tetragonal Nb3Mo3C4 (space group P4mm, tetragonal), at 5 GPa
functional: LAK
calculated E_gap: 0.00 eV

MgZn3S3Te (space group P3m1)
functional: DFT-HSE06
calculated smallest direct gap: 1.364 eV

tetragonal cobalt(II) sulfide (CoS) (space group P4/nmm, tetragonal)
functional: LDA (VWN)
calculated E_gap: 0.00 eV

cubic PdNi3 (space group Fm-3m, cubic)
functional: DFT-PBEsol
formation enthalpy: 0.14 eV/atom